First-principles data

Task: estimate the a search for surface states (r²SCAN) result for GaO$_4$P (Pna2$_1$).
Answer: calculated portion of the bandgap spanned by surface states 0.33 eV, calculated energy by which filled surface states extend into the bandgap 0.30 eV and calculated extent of unoccupied surface states into the band gap 0.03 eV

Q: What does DFT (r2SCAN) give for the (211) surface of YB6 (Pm-3m)?
A: The surface energy γ is 1.85 J m⁻².

Task: estimate the r²SCANh result for As$_2$BaK$_2$Li$_2$NiS$_2$ (Pmma).
Answer: E$_{form}$ -1.19 eV per atom

Task: estimate the DFT (r2SCAN) result for intermetallic Co$_2$PdPt$_2$ (Cmmm).
Answer: mass per unit volume 14.93 g/cc, energy relative to competing phases 10 meV atom⁻¹, E$_{coh}$ 5.10 eV per atom and DOS(E$_F$) 0.69 per eV per atom